In-Ga-O in the amorphous phase (In:Ga at. ratio 1:2), Ga atom (neighbours O at 1.84, 1.85 and 1.87 Å; nearest metal Ga at 2.75 Å; 1.77 Å from the defect) with the most spin in its sphere at an O vacancy (charge +1; the missing O was bonded to 2 In and 2 Ga; nearest metals Ga at 1.8 Å, In at 2.1 Å, In at 2.2 Å, Ga at 2.5 Å and Ga at 3.8 Å); r²SCAN (remark: not checked against measurements; a learned potential made the glass; this method's Ga and In couplings were 30 to 70% too small in two measured radicals; the isotropic part lacks core polarization; this form is never the stable one in HSE06); a_iso for ⁶⁹Ga 1495 MHz; smallest-magnitude principal value of the ⁶⁹Ga hyperfine tensor 1430 MHz; ⁶⁹Ga hyperfine coupling A_yy (intermediate-magnitude principal value) 1436 MHz; ⁶⁹Ga hyperfine coupling A_zz (largest-magnitude principal value) 1618 MHz
hydrogen-covered GaN(0001), reaction H* + H* → H2(g) (recombinative desorption) at two neighbouring top atoms (In-H and Ga-H), θ_H = 0.75 ML, cell area 1.05 nm²; transition-state theory on HSE06-D3(BJ)//r²SCAN+rVV10 (remark: r2SCAN+rVV10 missed its lab check on barriers; the products lie above the transition state); log k (base 10, s⁻¹), 700 °C 4.9; log k (base 10, s⁻¹), 900 °C 6.3; log k (base 10, s⁻¹), 1100 °C 7.3
wurtzite AlN, substitutional zinc impurity at the aluminum site (Zn_Al); HSE; d_NN(Zn–N) at q = +1 1.91 angstrom; off-center displacement of Zn (charge state +1) 0.12 angstrom; d_NN(Zn–N) at q = 0 1.97 angstrom; off-center displacement of Zn (charge state 0) 0.10 angstrom; d_NN(Zn–N) at q = -1 2.02 angstrom; off-center displacement of Zn (charge state -1) 0.02 angstrom
fluorinated rutile SnO2(110), with 4.7 terminal F and 4.7 bridging F per nm², band of the Sn-F stretch of F bonded to Sn (6 modes per cell), cell area 1.3 nm²; rev-vdW-DF2; mean length of the bonds involved in the stretch 1.922 angstrom
bare (110) face of NiAl, surface Ni atom (bonded to H, 6 Al and 4 Ni, and to Ge of the adsorbate; level with the adsorbate-free surface's top heavy atom; one of 2 alike) beside reacted GeH4 (split into GeH3 (on Ni) and H (on Ni)), θ = 1.08 nm⁻²; r²SCAN ΔSCF on r²SCAN+rVV10 geometries (remark: its lab check passed, but had no case like this; other products may be lower); E_B(Ni 2p3/2) (E_F = 0, calibrated to one experimental line) 853.02 eV; Ni 2p3/2 BE shift from the substrate signal 0.15 eV; Ni 2p3/2 XPS shift due to initial-state effects, measured from the substrate's own peak 0.16 eV; final-state component of the Ni 2p3/2 CLS (referenced to the substrate line) -0.01 eV
the reaction SiBrN(CH3)2* → N(CH3)2* + SiBr* on Si-terminated NbSi2(10-12); RPBE//rev-vdW-DF2 (remark: not checked against measurements); ΔE_r (each adsorbed species calculated separately) -0.41 eV
amorphous In-Ga oxide (In:Ga = 1:1), hydroxyl's O at an O vacancy holding two H (charge +2); HSE06 on r²SCAN geometries (remark: such values missed their lab check; a learned potential made the glass; some sites aren't minima in HSE06); site-averaged magnitude of C_Q for ¹⁷O (4 sites) 6.05 MHz; minimum magnitude of the ¹⁷O quadrupolar coupling constant C_Q over 4 sites 5.17 MHz; upper end of the range of ¹⁷O C_Q magnitudes across 4 sites 7.36 MHz; ¹⁷O NQCC (C_Q) magnitude scatter (1σ, N = 4 sites) 0.97 MHz
AlCl2I adsorbate on the Al/Co-terminated CoAl(110) facet; detailed balance with unit sticking on rev-vdW-DF2 (remark: this method missed its lab check on binding energies; a pose with a barely broken bond is lower; some starts fell apart, so it may be short-lived); log10 of the thermal desorption rate constant k_des in s⁻¹ at 200 °C -8.5; log10 of the thermal desorption rate constant k_des in s⁻¹ at 300 °C -4.2; log10 of the thermal desorption rate constant k_des in s⁻¹ at 400 °C -1.1
amorphous InGaZnO4, O atom (bonded to 3 In at 2.05 to 2.12 Å), defect-free, quenched sample 1; HSE06 on r²SCAN geometries (remark: such values missed their lab check; a learned potential made the glass); electric quadrupole coupling constant C_Q of the O-17 nucleus 5.13 MHz
surface-hydroxylated (0001) α-Al2O3 (areal density of bridging OH = 15.3 nm⁻²), O atom (in C2F3O2; bonded to C; accepting an H bond from O) of the adsorbed product of the step OH* + CF3COOH → O2CCF3* + H2O, θ = 0.73 nm⁻²; r²SCAN+rVV10 (remark: the product may have lower forms); d_O-C 1.22 angstrom; d(H···A) of the H-bond accepted from O 1.68 angstrom; vertical distance above the highest heavy atom of the adsorbate-free surface 2.1 angstrom
amorphous Zr2Al2O7, reaction Al-O + H2O → Al-OH + H-O of one molecule with one Al-O bond, at one 2.08 Å bond picked as typical, with the attacked Al bonded to 5 O, and the leaving O to 2 Al and 2 Zr at angles of 91°, 94° and 109° to the bond; transition-state theory on r²SCAN+rVV10 (remark: not checked against measurements; a learned potential made the glass; other bonds change too; the search is unsure in glasses with a metal; no tunnelling or back reaction); log₁₀ k (k in s⁻¹, from the reactant complex, 400 °C) 8.5; common logarithm of the rate per bond in s⁻¹ at sorption equilibrium with 1 bar of gas at 400 °C -7.3; log₁₀ k (k in s⁻¹, from the reactant complex, 900 °C) 10.7; common logarithm of the rate per bond in s⁻¹ at sorption equilibrium with 1 bar of gas at 900 °C -2.3
a Ga dangling bond (backed by three As) near the interface of Al2O3 on In0.5Ga0.5As(110), 0.8 Å into the In0.5Ga0.5As from interface 2, the lower (110) face of In0.5Ga0.5As against Al2O3; HSE (remark: one site in one model; one charge is only metastable; this method failed its lab check on Si and SiC); ε(+1/0) − E_VBM, In0.5Ga0.5As 1.23 eV; trap depth below the In0.5Ga0.5As conduction band edge, +1/0 transition -0.71 eV; +1/0 CTL referenced to the VBM of amorphous Al2O3 4.51 eV; trap depth below the conduction band of amorphous Al2O3, +1/0 transition 0.93 eV; ε(0/-1) − E_VBM, In0.5Ga0.5As 1.24 eV; trap depth below the In0.5Ga0.5As conduction band edge, 0/-1 transition -0.72 eV
ZrO2(-111) (monoclinic phase, bare surface), reaction Zr(OCH3)2* + CH3OH(g) → Zr(OCH3)3* + H* (on O) at a top Zr atom (originally bonded to 6 O), 1.33 nm² surface cell; RPBE//r²SCAN+rVV10 (remark: not checked against measurements; a state may be metastable); reaction energy of ligand uptake 0.00 eV
gas-phase reaction Ti(NHMe)(NMe2)3 → Ti(NMe2)3 + NHMe; r²SCAN-D4//PBE0-D3(BJ) (remark: not checked against measurements); BDE at 298 K 343.9 kJ/mol
3-layer stack of GaS in AbbA BccB AbbA stacking, stacking listed bottom to top, anions in uppercase; LDA (remark: not checked against measurements); E_VBM − E_vac (top side) -5.882 eV; conduction band minimum relative to the top vacuum level -4.143 eV
SiIN(C(CH3)(NCH3))(CH3)* → Me-amd* + SiI* on Si-terminated IrSi(011) (b < a < c), Me-amd: N,N'-dimethylacetamidinate; r²SCAN+rVV10//rev-vdW-DF2 (remark: not checked against measurements; an adsorbate has partly split); ΔE_r (each adsorbed species calculated separately) 0.52 eV
anatase TiO2 with 1 Te for Ti in 16 formula units, stress-free, space group P-4m2, the ideal anatase cell's axes a ≤ b, single domain at 0 K and fixed strain; GGA-PBEsol (remark: the same calculation in r2SCAN+rVV10 missed its lab check; functionals give different space groups; the gap is narrow, which makes responses unsure); mean static dielectric constant ε_0 66.8; static dielectric tensor component ε_aa 83.5; total (electronic + ionic) dielectric constant along b 83.5; static permittivity ε_c 33.5
Rh_5/m-HfO2(-111) (clean surface), lowest-energy structure found, unreacted with the surface; r²SCAN+rVV10 (remark: this method missed its lab check; rests on an intact structure that is metastable against reacting with the surface); cluster binding energy per atom vs. separated adatoms on the surface (positive = bound) 1.20 eV; energy to remove one atom from the cluster as an isolated adatom 1.83 eV
diamond cubic Si (Fd-3m), substitutional iridium (Ir_Si), defects of charge +1, ignoring scattering from mobile carriers; HSE06 (partly with r²SCAN force constants) + T-matrix and Boltzmann transport (remark: the same calculation in r2SCAN missed its lab check on dopants that give free carriers; rough, as it's largely extrapolated to long waves; from a small supercell, whose images affect the defect strongly); κ_lat(300 K) at a defect concentration of 1×10²¹ cm⁻³ 17.1 W/m-K
Ir(100) slab with a single Al-for-Ir substitution at 1.8 Å depth; RPBE on rescaled rev-vdW-DF2 geometries (remark: the same calculation in rev-vdW-DF2 missed its lab check on pure metals; the real surface reconstructs, unlike this one); substitution energy E_sub (Al on the Ir site, elemental solid reference states) -1.54 eV; ΔE_seg (this site minus the equivalent site at 3.8 Å depth) -0.22 eV
the reaction MoBr2* → MoBr* + Br* on Si-terminated tetragonal MoSi2(112) precovered with 12.1 O per nm², 1.24 nm² cell; optB88-vdW//rev-vdW-DF2 (remark: the same calculation in rev-vdW-DF2 missed its lab check on clean surfaces' barriers; the surface itself rearranges; a bond is so stretched that an adsorbate may be little more than its pieces; the layer has a lower arrangement that the search missed; the saddle has no imaginary mode on a rigid slab; may include a further rebuilding of the surface); E_a from the adsorbed reactant 0.80 eV
bare tungsten(110), reaction WCl5 → WCl5* (between the inhibitors) at a full inhibitor layer of butanethiol (bound by BuSH → C4H9* + S* + ½ H2; 2.7 per nm²), 1.48 nm² periodic slab, gas held at 10 Pa; transition-state theory on r²SCAN+rVV10 (remark: not checked against measurements; from a constrained structure, not a true saddle; the adsorbed precursor is ionized, so this holds only at about one per cell; the inhibitors move aside, over an unknown barrier; the top may be a constrained point on the way into the layer; with estimated vibrations); log10 of the attempt frequency for reaction from the adsorbed state in s⁻¹ at 400 °C 12.2; log10 of the forward rate constant from the adsorbed state (s⁻¹) at 400 °C 10.2
(101) face of alpha-cristobalite SiO2 carrying 4.9 hydroxyls per square nanometre as single silanols, surface O atom (bonded to Si, and to Hf of the adsorbate; 0.4 Å below the adsorbate-free surface's top heavy atom) beside the adsorbed product of the step O-Hf(C5H5)(NMe2)2* + O3 → O-Hf(NMe2)2(C5H5O3)* (earlier: HfCp(NMe2)3 binds at O-H and loses NMe2 as HNMe2), θ = 0.61 nm⁻²; r²SCAN+rVV10 (remark: the product may have lower forms); d_O-Si 1.60 angstrom; length of the O-Hf bond to the adsorbed species 1.97 angstrom
gas-phase dissociative ionization e⁻ + c-C5F8 → C5F7⁺ (SMILES F[C]1C(F)=C(F)C(F)(F)C1(F)F) + F + 2 e⁻, parent molecule: octafluorocyclopentene; r²SCAN-D4//ωB97X-D3(BJ); thermochemical threshold at 0 K 12.94 eV
gas-phase reaction TaO(OiPr)3 → TaO(OH)(OiPr)2 + propene; ωB97M-V//PBE0-D3(BJ) (remark: not checked against measurements); enthalpy of reaction at 298 K 71.8 kJ/mol; reaction free energy at 298 K and 1 bar 14 kJ/mol; reaction free energy at 500 K and 1 bar -28 kJ/mol; reaction free energy at 700 K and 1 bar -70 kJ/mol
O substituting for Cl in an isolated β-ZrNCl monolayer; rev-vdW-DF2; charge state with the lowest formation energy at midgap E_F -1 e
H-atom loss on electron ionization of gaseous SiH2(OSiH3) (products: SiH(OSiH3)⁺ + H + 2 e⁻); CCSD(T)//ωB97X-D3(BJ) (remark: not checked against measurements); thermochemical threshold at 0 K 10.83 eV
NbOF⁻ + O dissociation channel of electron attachment to an isolated NbO2F molecule; PBE0-D3(BJ)//ωB97X-D3(BJ) (remark: not checked against measurements; a ground state's spin is unsure); thermochemical threshold at 0 K 5.14 eV
ordered InAs0.25P0.75 (P-43m), chromium interstitial (Cr_i), atomically ordered alloy; r²SCAN+rVV10; Bader charge on Cr for defect charge state q = +2 0.96 e; Bader charge on Cr for defect charge state q = +1 0.77 e
tetragonal (P42/nmc) HfO2 with Zr on 25% of the cation sites, the dopants occupying adjacent cation planes in turn, normal to the c axis of the polar phase, no external stress, supercell composition Hf24Zr8O64; r²SCAN+rVV10; mean Zr charge state from Bader partitioning, positive for electron loss 2.70 e; mean Hf charge state from Bader partitioning, positive for electron loss 2.74 e; mean O charge state from Bader partitioning, positive for electron loss -1.36 e
substrate-free ultrathin film of anatase-type TiO2 (parent space group I41/amd, (001) orientation, 6 cation layers), 1:1 replacement of oxygen by NH, 3 per side in a 57 Å² (2×2) cell; one-shot HSE06 on r²SCAN+rVV10 orbitals and geometries (remark: not checked against measurements; these methods wrongly put other TiO2 phases below rutile); energy relative to the bulk rutile (P42/mnm) phase and free NH3 and H2O at 0 K 428.1 meV per cation; ΔE_bulk of the parent crystal vs. rutile (P42/mnm) -90.5 meV per cation
the aqueous conversion of [In(C4H4O5)(H2O)3]⁺ (octahedral, singlet, ligand bound by 1 alcohol OH and 2 carboxyl O, protonated at coordinated alcohol O) to [In(C4H5O5)(OH)(H2O)4]⁺ (octahedral, singlet, ligand bound by 1 carboxyl O, protonated at alcohol O and carboxyl O), balanced by liquid water; ligand, in any protonation state: L-malate; ωB97M-V/SMD//B3LYP-D4 with 12 explicit outer waters and a learned potential's vibrations (remark: not checked against measurements; unsure by about 10 kJ/mol); ΔG° at 25 °C 28.0 kJ/mol